Calculated properties

| compound | space group | system | method | remark | E_form [eV] |
|---|---|---|---|---|---|
| ordered Ga0.25Al0.75As | R3m, No. 160 | neutral vacant arsenic site (site 8 of 8), pure-element reservoirs, 48-atom supercell | r2SCAN | - | 4.4 |
| AuGa5Te8 | P-42m, No. 111 | neutral gallium on the tellurium site (next to 1 Au and 2 Ga), pure-element reservoirs, 28-atom supercell | r2SCAN | - | 1.4 |
| Ga3BN2As2 | Cm | neutral Ga vacancy (site 3 of 3), 32-atom cell, from the pure elements | PET-OMat-S (machine-learned potential) | - | 0.7 |
| Zr2MoSi2 | P4/mbm, No. 127 | neutral vacant molybdenum site, pure-element reservoirs, 30-atom supercell | TPSS | doubtful: it includes the strain energy of another functional's geometry | 2.6 |
| ordered Sc0.375In0.375Al0.25N | P3m1, No. 156 | neutral indium on the aluminum site (site 2 of 2), pure-element reservoirs, 32-atom supercell | r2SCAN | - | 3.2 |
| FeNi14Si | P4/mmm, No. 123 | neutral hydrogen in an interstitial position, pure-element reservoirs, 32-atom supercell | r2SCAN | - | 0.1 |
| Zr4NbN5 | R-3m, No. 166 | neutral carbon in an interstitial position, pure-element reservoirs, 30-atom supercell | PBEsol | - | 4.2 |
| ordered Hg0.5Zn0.5Se | P3m1, No. 156 | neutral vacant selenium site (site 6 of 8), pure-element reservoirs, 48-atom supercell | rev-vdW-DF2 | doubtful: it includes the strain energy of another functional's geometry | 1.6 |
| Y2Pt3PdGe4 | P-4m2, No. 115 | neutral vacant germanium site (site 3 of 3), pure-element reservoirs, 30-atom supercell | PET-OMAD-S (machine-learned potential) | - | 2.2 |
| Mg3MoO6 | R3, No. 146 | neutral vacant magnesium site (site 3 of 3), pure-element reservoirs, 70-atom supercell | PBEsol | - | 8.1 |
| skutterudite PrFe4As12 | - | neutral arsenic on the iron site, pure-element reservoirs, 34-atom supercell | MACE-MPA-0+D3(BJ) (machine-learned potential) | - | 2.8 |
| NbPt6Sn | P4/mmm, No. 123 | neutral platinum on the tin site, pure-element reservoirs, 32-atom supercell | HSE06 | doubtful: it includes the strain energy of another functional's geometry | 0.8 |
| Ti6Ir5 | Cmmm | neutral Ir vacancy (site 1 of 3), 33-atom cell, Ir-rich | r2SCAN | - | 2.8 |
| TaIr5Al4 | P4/mmm, No. 123 | neutral aluminum on the iridium site (8-fold site), pure-element reservoirs, 40-atom supercell | SCAN+rVV10 | doubtful: it includes the strain energy of another functional's geometry | 2.6 |
| ordered ZrW0.5Mo0.5S4 | Pmm2, No. 25 | neutral fluorine in an interstitial position, pure-element reservoirs, 24-atom supercell | LDA | doubtful: it includes the strain energy of another functional's geometry | -2.0 |
| Sc3Si5 | P1 | neutral H interstitial, 32-atom cell, Si-rich | PBEsol | - | 0.1 |
| Li2TlMnBr6 | P-1 | neutral Br vacancy (site 3 of 3), 30-atom cell, from the pure elements | PBEsol | - | 1.0 |
| ordered FeGa0.5Al0.5 | Pm-3m, No. 221 | neutral vacant aluminum site (site 2 of 2), pure-element reservoirs, 32-atom supercell | rMS-RPBEl | doubtful: it includes the strain energy of another functional's geometry | 1.1 |
| TiFeSi | Pnma, No. 62 | neutral vacant silicon site, pure-element reservoirs, 24-atom supercell | r2SCAN+rVV10 | - | 4.8 |
| Ti4Co3 | R-3, No. 148 | neutral vacant titanium site (next to 6 Co and 2 Ti), titanium-rich, 28 atoms/cell | r2SCAN | doubtful | 1.3 |
| Pd5AuIn3 | P63/mcm, No. 193 | neutral vacant palladium site (11-fold site), pure-element reservoirs, 36-atom supercell | HSE06 | doubtful: it includes the strain energy of another functional's geometry | 0.8 |
| Na3InP2O8 | C2/m | neutral He interstitial, 42-atom cell, from the pure elements | r2SCAN | - | 0.6 |
| Sc5AuAl4 | P4/mmm, No. 123 | neutral vacant scandium site (site 2 of 3), pure-element reservoirs, 40-atom supercell | HSE06 | doubtful: it includes the strain energy of another functional's geometry | 1.1 |
| Sn2O3 | C2/m, No. 12 | neutral vacant tin site (3-fold site), oxygen-rich, 30 atoms/cell | optB88-vdW | doubtful: it includes the strain energy of another functional's geometry | 0.0 |
| BiSb5Se3Te6 | P3m1 | neutral Bi-on-Se antisite (next to 6 Sb), 45-atom cell, from the pure elements | rev-vdW-DF2 | - | 1.6 |
| HfTi4NbN6 | P3m1, No. 156 | neutral hafnium on the titanium site (site 1 of 4), pure-element reservoirs, 48-atom supercell | rev-vdW-DF2 | doubtful: it includes the strain energy of another functional's geometry | 0.1 |
| Pd6Ag5Sn | P2/m, No. 10 | neutral palladium on the silver site (next to 2 Ag, 8 Pd and 2 Sn), pure-element reservoirs, 24-atom supercell | r2SCAN+D3(BJ) | - | 0.0 |
| CoPtSi | F-43m, No. 216 | neutral silicon on the platinum site, pure-element reservoirs, 24-atom supercell | LDA | - | 1.2 |
| SrSbO2Cl | Cmcm, No. 63 | neutral vacant antimony site, pure-element reservoirs, 30-atom supercell | PET-OMat-S (machine-learned potential) | - | 5.4 |
| Ti2MnIr2CoAl2 | P-4m2, No. 115 | neutral cobalt on the manganese site, pure-element reservoirs, 32-atom supercell | r2SCAN | doubtful | -0.8 |
| In5AlP4Sb2 | Pmm2, No. 25 | neutral aluminum on the antimony site, pure-element reservoirs, 24-atom supercell | PBEsol | doubtful | 1.8 |
| ScPd5S | P4/mmm, No. 123 | neutral scandium self-interstitial, pure-element reservoirs, 28-atom supercell | HSE06 | doubtful: it includes the strain energy of another functional's geometry | -0.7 |